r²SCAN+D4 predicts that As2Ge6P6Se3 (P31m) has a K_0 of 28 GPa. r2SCAN meta-GGA predicts that O8SnTi3 (Immm) has a K_0 of 228 GPa. r²SCAN+rVV10 gives O8PbSn3 (P2/m) a K_0 of 194 GPa. DFT (PBEsol) predicts that CuLiSi (Pnma) has a K_0 of 75 GPa. In experiments on Ti2O3 (R-3c), the bulk modulus is 207.6 GPa (adiabatic). r²SCAN+U predicts that titanium sesquioxide (C2/c) has a K_0 of 180 GPa. r2SCAN meta-GGA gives Na3HTe (Pnma) a K_0 of 21 GPa. r²SCAN+rVV10 predicts that PtSSi (Pbca) has a K_0 of 159 GPa. r²SCAN+rVV10 gives zinc selenite (Pnma) a K_0 of 105 GPa. r2SCAN meta-GGA predicts that CoNiPSi (Pmc21) has a K_0 of 195 GPa. r2SCAN meta-GGA predicts that Ti3MnFe8Ga4 (P4mm) has a K_0 of 118 GPa. r²SCAN+rVV10 predicts that NaLuMg2Cd4Te8 (P-3m1) has a K_0 of 38 GPa. r2SCAN meta-GGA gives Se2Ta3W (P4mm) a K_0 of 67 GPa. r2SCAN meta-GGA gives BaCaTaN3 (Cc) a K_0 of 93 GPa. r2SCAN meta-GGA gives Mn3OsW2 (P63/mmc) a K_0 of 217 GPa. r2SCAN meta-GGA predicts that GaInMgO8Zn4 (R3m) has a K_0 of 158 GPa. r2SCAN meta-GGA predicts that YNiCu4 (P-6m2) has a K_0 of 133 GPa. r2SCAN meta-GGA gives SrY2H4O2 (I4/mmm) a K_0 of 76 GPa. r2SCAN meta-GGA gives Cs2RbSrSiS4I (P21/c) a K_0 of 16 GPa. Experiment gives TiO2 (tetragonal) a bulk modulus of 206 GPa (polycrystal, 293 K, isotropic average from single-crystal data). r2SCAN meta-GGA gives fluorite titania (Fm-3m) a K_0 of 276 GPa. r2SCAN meta-GGA predicts that GeB2O5 (C2) has a K_0 of 104 GPa. r2SCAN meta-GGA predicts that Ge4Nd4PbSnZn12 (Pmm2) has a K_0 of 79 GPa. r²SCAN+rVV10 predicts that NaNbS2 (P63/mmc) has a K_0 of 86 GPa. r2SCAN meta-GGA gives AgBa4Hf4Nb4O24Rb3 (P-43m) a K_0 of 180 GPa. r2SCAN meta-GGA predicts that BPd5 (P21/c) has a K_0 of 173 GPa. r2SCAN meta-GGA predicts that Ba3O9Te2 (P63/mmc) has a K_0 of 76 GPa. r2SCAN meta-GGA gives Hf2Ir5Be2In (P4/mbm) a K_0 of 238 GPa. r²SCAN+rVV10 predicts that PSbSn (Pbam) has a K_0 of 29 GPa. r2SCAN meta-GGA gives Ba3LaSi4 (Pmm2) a K_0 of 38 GPa. r2SCAN meta-GGA gives CsCl-type ruthenium monosilicide (Pm-3m) a K_0 of 281 GPa. r2SCAN meta-GGA predicts that Er4Pt3Ga (Pmm2) has a K_0 of 106 GPa. r²SCAN+U predicts that Ni4MoO5 (I4/m) has a K_0 of 198 GPa. Experimentally, CdTe (Fm-3m) has a bulk modulus of 68.7 GPa (6-coordinate, high-pressure phase). r²SCAN+rVV10 predicts that rock-salt CdTe (Fm-3m) has a K_0 of 57 GPa.